Calculated properties

Compound  Space group  Functional  Bulk modulus [GPa]  measured
W₃FeB₃  Cmcm, #63  DFT-r2SCAN  337  -
TaWC₂  P4/mmm, #123  DFT-r2SCAN  361  -
BaAlGe  P6̄m2, #187  r2SCAN+rVV10  50  -
Ta₃S₂  Aem2, #39  r2SCAN+rVV10  137  -
ThCu₂P₂  P3̄m1, #164  r2SCAN+rVV10  121  -
zeta-vanadium pentoxide  C2/m, #12  r2SCAN+rVV10  70  V2O5 (Pmmn): bulk modulus 50 GPa
Dy3Au3Sb4  I-43d  DFT-r2SCAN  89  -
NiCu₃Zn₂  P4/mmm, #123  DFT-r2SCAN  154  -